DFT results

Within RPBE//rev-vdW-DF2, *CH$_{3}$NHCH$_{2}$ → *CH$_{3}$NHCH + *H over Mo(110) (remark: not checked against measurements) is found to have a reaction energy with each species adsorbed separately of -0.33 eV. F–H bond scission of HF* to F* + H* over Ru(0001) was studied in r2SCAN+rVV10//rev-vdW-DF2 (remark: not checked against measurements), where its reaction energy with each species adsorbed separately equals -0.95 eV.